Simulation summary

YZrCo2 (space group P4/mmm), (110) surface, 6.8 Å film by PBEsol (remark: doubtful) => magnetization M 0.00 μB/atom
Zr4VCN4 (space group I4mm), (110) surface, 4.5 Å film by HSE06 => magnetization M 0.20 μB/atom
Er1 Se2 Tl1(11-20) surface (space group R-3m), 4.1 Å thick film by EV93 => magnetization M 0.75 μB/atom
Bi2 Li3 Sm1 (space group P-3m1) by HSE06 => magnetization M 0.94 μB/atom